surface reaction CH2CHCHCO_ads → CH2CHCH_ads + CO_ads over Ir(211) / RPBE//rev-vdW-DF2 (remark: the saddle is mainly another motion than the bond's breaking) / activation barrier from the adsorbed reactant 0.36 eV / energy of the transition state relative to the gas-phase reactant -2.07 eV
gaseous RuI2(CO), name: carbonyldiiodoruthenium / r2SCAN-D4//ωB97X-D3(BJ) (remark: the singlet is spin-contaminated, so the true gap may differ much) / electronic energy of the singlet relative to the triplet 0.14 eV
Sn at the symmetric Σ9 (114)[1-10] tilt GB in Mo (bcc), on Mo sites, solute coverage 2.37 atoms/nm² / r²SCAN / shortest Sn-Mo distance 2.78 Å / Bader charge of the Sn solute -0.02 e / expansion normal to the boundary, relative to the clean one 0.11 Å
an adlayer of CoCp on Co(0001), 0.85 nm² cell / RPBE//rev-vdW-DF2 (remark: not checked against measurements) / mean formation energy per adsorbate (1.2 per nm², against Co(s), CH4(g) and H2(g)) 6.48 eV / mean formation energy per adsorbate (3.5 per nm², against Co(s), CH4(g) and H2(g)) 6.97 eV / mean formation energy per adsorbate (4.7 per nm², against Co(s), CH4(g) and H2(g)) 7.64 eV
bare Ru(0001), reaction Hf(OtBu)4 → C16H35HfO4* + H* (by C-H scission; Hf(OtBu)4 = tetrakis(tert-butoxo)hafnium) at a full inhibitor layer of acetylacetone (enol) (bound by Hacac → C5H7O2* + ½ H2; 2.5 per nm²), less one molecule per cell,, 1.57 nm² cell, gas at 10 Pa / transition-state theory on r2SCAN+rVV10 (remark: not checked against measurements; with estimated vibrations) / log10 of the prefactor of the reaction from the adsorbed state in s⁻¹ (250 °C) 11.4 / log10 of the rate constant of the reaction from the adsorbed state in s⁻¹ (250 °C) 3.9
hexagonal Sn4Zn2Li3 (P63/mmc, #194), after r2SCAN structural relaxation / HSE06 / ballistic conductance per area (across the (0001) plane) 0.172 ×10¹⁵ S/m² / ballistic conductance per area (across the (10-10) plane) 0.262 ×10¹⁵ S/m² / ballistic conductance per area (across the (11-20) plane) 0.256 ×10¹⁵ S/m² / ballistic conductance per area (across the (10-11) plane) 0.259 ×10¹⁵ S/m²
N–Zr pair (neutral atoms, isolated), lowest-energy electronic state found / scalar-relativistic r2SCAN / highest occupied orbital energy (1 Å apart) -2.92 eV / highest occupied orbital energy (1.1 Å apart) -3.10 eV / highest occupied orbital energy (1.2 Å apart) -3.33 eV / highest occupied orbital energy (1.3 Å apart) -3.58 eV / highest occupied orbital energy (1.4 Å apart) -3.84 eV / highest occupied orbital energy (1.5 Å apart) -4.09 eV
a-In–Ga–Zn–O with cation ratio In:Ga:Zn = 1:1:2, O atom (bonded to 2 In and 2 Zn; 2.96 Å from the defect) at an O vacancy holding two H (charge +2; as one H on metal and a hydroxyl; the missing O was bonded to 1 In, 1 Ga and 2 Zn; nearest metals In at 2.0 Å, Zn at 2.2 Å, Zn at 2.4 Å, Ga at 2.6 Å and Zn at 3.5 Å) / LAK on r2SCAN geometries (remark: such values missed their lab check; a learned potential made the glass; includes a lasting rearrangement of the glass) / quadrupole coupling C_Q of ¹⁷O -2.73 MHz
H interstitial in amorphous Ga-Zn-O (Ga:Zn = 1:2), realization no. 2 of the 156-atom cell / HSE06 (relaxed in HSE06) (remark: a learned potential made the glass; the activation energy is too high, to judge by measurements) / long-range migration barrier from the deepest site (charge +1) 1.60 eV
tetragonal AlTi (P4/mmm, #123), suspended 0.76 nm diameter [110]-oriented nanowire, indices of the four-atom cell, 8 atoms per repeat, as Al4Ti4 / PBEsol on rescaled r2SCAN geometries / largest atomic magnetic moment 0.71 μB / lowest atomic magnetic moment (negative if opposed to the largest) -0.02 μB / net sum of the atomic magnetic moments (per 8-atom cell) 2.83 μB
non-crystalline HfO2, one Kr atom, at rest in the deepest energy well of a single cell, centered 1.68 Å from the closest atom of the undisturbed matrix, with a closest contact of 2.65 Å between Kr and O / r2SCAN+rVV10 (remark: a learned potential made the glass; bonds of the glass change) / harmonic wavenumber of the guest with the glass held still (highest mode) 180 cm-1 / harmonic wavenumber of the guest with the glass held still (2nd highest mode) 140 cm-1 / harmonic wavenumber of the guest with the glass held still (3rd highest mode) 130 cm-1
an O vacancy with added H near the interface of amorphous SiO2 on amorphous InGaZnO4 (model 2), 1.3 Å into the amorphous InGaZnO4 from interface 2 / TASK (remark: one site in one model; shallow levels aren't counted; the passivant doesn't stay bonded at the defect; its depth differs with its charge) / stable charge with the Fermi level at the VBM of amorphous InGaZnO4 3 e / stable charge with the Fermi level at the CBM of amorphous InGaZnO4 1 e